Simulation summary

triclinic TiNb₂As (space group P1), neutral niobium-site vacancy (14-fold site), calculated in a cell of 32 atoms
functional: r2SCAN+SOC
density of states N(E) averaged over approximately EF ± 0.4 eV: 0.798 states/eV per atom

Sc4CuAu3Ga4 (space group Pm)
functional: DFT (PBEsol)
density of states N(E) averaged over approximately EF ± 0.4 eV: 0.559 states/eV per atom
ΔE_mix vs. Pnma ScCuGa and Pnma ScAuGa: 4.412 meV per atom

orthorhombic WAlO₄ (space group Cmmm)
functional: DFT (PBEsol)
density of states N(E) averaged over approximately EF ± 0.4 eV: 0.203 states/eV per atom

SrZn2 (space group P63/mmc)
functional: r2SCAN+D3(BJ)
density of states N(E) averaged over approximately EF ± 0.4 eV: 0.477 states/eV per atom

trigonal ordered Zr₀.₂₅Ti₀.₇₅Pd₃ (space group P3̄m1)
functional: v2-sregTM
density of states N(E) averaged over approximately EF ± 0.4 eV: 0.476 states/eV per atom

tetragonal Ca₂Pt₃AgGe₄ (space group P4̄m2), neutral platinum-site vacancy (4-fold site), calculated in a cell of 30 atoms
functional: HSE06 hybrid DFT
density of states N(E) averaged over approximately EF ± 0.4 eV: 0.363 states/eV per atom

orthorhombic Mg₂YAg (space group Imm2)
functional: r2SCAN meta-GGA
density of states N(E) averaged over approximately EF ± 0.4 eV: 0.537 states/eV per atom
polycrystalline shear modulus in the Voigt-Reuss-Hill approximation: 27.16 GPa
E_VRH: 69.88 GPa
Poisson's ratio (Voigt–Reuss–Hill average): 0.287
speed of sound (longitudinal, polycrystalline): 4.453 km s⁻¹
aggregate shear-wave velocity VS: 2.435 km s⁻¹

monoclinic SrZn₃ (space group C2/m)
functional: DFT (PBEsol)
density of states N(E) averaged over approximately EF ± 0.4 eV: 0.480 states/eV per atom